Simulation summary

| formula | space group | case | functional | result |
|---|---|---|---|---|
| NiAs-type SnIr | - | biaxially strained by +1.5% in the (11-20) plane, cell otherwise fixed | PET-OMAD-S (machine-learned potential) | strain energy 9.648 meV/atom; average in-plane stress (σ_xx + σ_yy)/2 (tensile > 0) 5.190 GPa |
| rhombohedral hafnium gallium carbide Hf5Ga2C3 | R-3m, #166 | -0.8% biaxial strain parallel to (10-10) | MACE-MPA-0 (machine-learned potential) | strain energy 1.779 meV/atom; average in-plane stress (σ_xx + σ_yy)/2 (tensile > 0) -2.321 GPa |
| tetragonal niobium arsenide NbAs | I41md, #109 | -1.5% [110] uniaxial strain | r²SCAN | strain energy 4.317 meV/atom; uniaxial stress (tension positive) -5.123 GPa |
| tetragonal intermetallic Zr5NiZn4 | P4/mmm, #123 | +0.8% biaxial strain parallel to (001) | r²SCAN | strain energy 0.651 meV/atom; average in-plane stress (σ_xx + σ_yy)/2 (tensile > 0) 0.868 GPa |
| X2-Y2SiO5 | C2/c, #15 | +0.5% biaxial strain parallel to (010) | GGA-PBEsol | strain energy 0.402 meV/atom; average in-plane stress (σ_xx + σ_yy)/2 (tensile > 0) 1.263 GPa |
| monoclinic ordered MgHfPt2Sb0.5As1.5 | C2, #5 | biaxially strained by -2.4% in the (001) plane, cell otherwise fixed | SevenNet-l3i5 (machine-learned potential) | strain energy 19.19 meV/atom; average in-plane stress (σ_xx + σ_yy)/2 (tensile > 0) -6.756 GPa |
| monoclinic HfIn2Br2I4 | C2/m, #12 | +1.5% biaxial strain parallel to (100) | GGA-PBEsol | strain energy 1.352 meV/atom; average in-plane stress (σ_xx + σ_yy)/2 (tensile > 0) 0.401 GPa |
| hexagonal tungsten gallium carbide W3GaC2 | P63/mmc, #194 | -2.4% biaxial strain parallel to (0001) | PET-MAD-S 1.6 (machine-learned potential) | strain energy 6.922 meV/atom; average in-plane stress (σ_xx + σ_yy)/2 (tensile > 0) -3.096 GPa |